Computed values

Task: estimate the harmonic transition-state theory on optB88-vdW//rev-vdW-DF2 result for the dissociation of adsorbed HCHO into adsorbed HCO and H on PF₃-precovered Ru(0001) (2.9 PF₃ per nm²) (cell cross-section 1.02 nm^2) (remark: the same calculation in rev-vdW-DF2 missed its lab check on clean surfaces' barriers).
Answer: log₁₀ of the forward rate constant k_f (s⁻¹) at 200 °C 11.8, log₁₀ of the forward rate constant k_f (s⁻¹) at 300 °C 12.1, log₁₀ of the forward rate constant k_f (s⁻¹) at 400 °C 12.3 and log₁₀(k_−1/s⁻¹), reverse step, per site with θ = 1 for each reacting adsorbate, T = 300 °C 8.5

Q: What does harmonic transition-state theory on optB88-vdW//rev-vdW-DF2 give for the splitting of surface-bound BH₂OCH(CH₂N(CH₃)₂)(CH₃) into surface-bound BHOCH(CH₂N(CH₃)₂)(CH₃) and one hydrogen adatom on the (111) face of nickel (remark: the same calculation in rev-vdW-DF2 missed its lab check on barriers; a lower, chelated state may have been missed)?
A: The log₁₀ of the forward rate constant k_f (s⁻¹) at 200 °C is 13.0, the log₁₀ of the forward rate constant k_f (s⁻¹) at 300 °C is 13.1 and the log₁₀ of the forward rate constant k_f (s⁻¹) at 400 °C is 13.1.

Q: What does harmonic transition-state theory on r2SCAN+rVV10//rev-vdW-DF2 give for the reaction Ir(MeCp)(cod)* → Ir(cyclo[C(CH2)CHCHCHCH])(cod)* + H* on Ir(211) precovered with 1.1 (MeCp) per nm² (1.82 nm² cell, cod: 1,5-cyclooctadiene) (remark: the same calculation in rev-vdW-DF2 missed its lab check on clean surfaces' barriers; an adsorbate's ring lies on the surface, and has nearly left its metal; may be too fast, as any rise to the separated fragments isn't counted)?
A: The log₁₀ of the forward rate constant k_f (s⁻¹) at 200 °C is 11.5, the log₁₀ of the forward rate constant k_f (s⁻¹) at 300 °C is 11.7 and the log₁₀ of the forward rate constant k_f (s⁻¹) at 400 °C is 11.8.

Q: What does harmonic transition-state theory on RPBE//rev-vdW-DF2 give for the elementary step AlH(CH₃)₂* → AlH(CH₃)* + CH₃* on NiAl(110) (Al/Ni termination) precovered with 7.5 CH₃ per nm² (cell cross-section 0.94 nm^2) (remark: the layer rearranges into a lower form than its reference; an adsorbed state may be short-lived; the barrier may be far too high, as the path may not begin at the reactant's lowest pose; counts from the reactant's rearranged layer; the top may be too high, as its layer is in a higher form than the reactant's; the reactant is unbound in this method, so this means little)?
A: The log₁₀ of the forward rate constant k_f (s⁻¹) at 200 °C is 4.1, the log₁₀ of the forward rate constant k_f (s⁻¹) at 300 °C is 5.6 and the log₁₀ of the forward rate constant k_f (s⁻¹) at 400 °C is 6.7.